Simulation summary

Compound  Case  Theory  Remark  Result
Ga-Zn-O in the amorphous phase (Ga:Zn at. ratio 5:1)  O atom (bonded to 3 Ga; 2.99 Å from the defect) at an O vacancy holding one H (charge -1; as H on metal; the missing O was bonded to 3 Ga; nearest metals Ga at 1.5 Å, Ga at 1.5 Å, Ga at 1.8 Å, Ga at 3.3 Å and Ga at 3.5 Å)  HSE06 on r2SCAN geometries  such values missed their lab check; a learned potential made the glass; metals trap two of the electrons  quadrupole coupling C_Q of ¹⁷O 3.52 MHz
amorphous In-Ga oxide (In:Ga = 2:1)  O atom (bonded to 2 In and 1 Ga at 1.85 to 2.11 Å), defect-free, quenched sample 4  HSE06 on r2SCAN geometries  such values missed their lab check; a learned potential made the glass  quadrupole coupling C_Q of ¹⁷O 4.52 MHz
Ga2O3 (amorphous)  O atom (bonded to 3 Ga; 3.59 Å from the defect) at interstitial H (charge +1; as a hydroxyl; nearest metals Ga at 2.4 Å, Ga at 2.4 Å, Ga at 2.8 Å, Ga at 3.0 Å and Ga at 3.3 Å)  HSE06 on r2SCAN geometries  such values missed their lab check; a learned potential made the glass  quadrupole coupling C_Q of ¹⁷O 5.89 MHz
In-Ga-O in the amorphous phase (In:Ga at. ratio 1:5)  O atom (bonded to 3 Ga; 3.69 Å from the defect) at an O vacancy with two H 4.0 and 5.8 Å away (charge +2; as one H on metal and a hydroxyl; the missing O was bonded to 3 Ga; the metals nearest to the vacant site are Ga at 2.1 Å, Ga at 2.2 Å, Ga at 2.6 Å, Ga at 2.8 Å and Ga at 3.0 Å)  HSE06 on r2SCAN geometries  such values missed their lab check; a learned potential made the glass; includes a lasting rearrangement of the glass  quadrupole coupling C_Q of ¹⁷O 6.26 MHz
amorphous In-Ga oxide (In:Ga = 3:1)  O atom (bonded to 4 In at 2.10 to 2.20 Å), defect-free, quenched sample 7  DFT (r2SCAN)  such values missed their lab check; a learned potential made the glass  quadrupole coupling C_Q of ¹⁷O 1.65 MHz; field-gradient asymmetry η 0.74
amorphous In-Ga-Zn oxide (In:Ga:Zn = 1:1:2)  O atom (bonded to 1 In and 2 Ga; 3.46 Å from the defect) at interstitial H (charge +1; as a hydroxyl; nearest metals Zn at 2.5 Å, Zn at 2.5 Å, In at 2.7 Å, In at 2.7 Å and In at 2.7 Å)  HSE06 on r2SCAN geometries  such values missed their lab check; a learned potential made the glass; includes a lasting rearrangement of the glass  quadrupole coupling C_Q of ¹⁷O -3.97 MHz
In-Zn-O in the amorphous phase (In:Zn at. ratio 1:2)  O atom (bonded to 2 In and 2 Zn at 1.90 to 2.22 Å), quenched structure 5, no defects  DFT (r2SCAN)  such values missed their lab check; a learned potential made the glass  quadrupole coupling C_Q of ¹⁷O -3.10 MHz; field-gradient asymmetry η 0.46
amorphous In-Ga oxide (In:Ga = 1:1)  O atom (bonded to 1 In and 3 Ga; 3.27 Å from the defect) at an O vacancy with one H 3.4 Å away (charge -1; as H on metal; the missing O was bonded to 3 In and 1 Ga; the metals nearest to the vacant site are In at 1.5 Å, In at 2.0 Å, Ga at 2.2 Å, In at 3.3 Å and Ga at 3.6 Å)  DFT (r2SCAN)  such values missed their lab check; a learned potential made the glass; metals trap two of the electrons, and in HSE06 such forms are almost never as stable as charge +1  quadrupole coupling C_Q of ¹⁷O 3.45 MHz; field-gradient asymmetry η 0.34